First-principles data

the study of doping limits (r2SCAN, against HSE06's band edges) gives CaSnO3 (calcium tin oxide) in R-3 a p-type Fermi level limit above Ev of 1.72 eV and an n-type dopability limit below the conduction-band minimum (CBM) of 0.14 eV.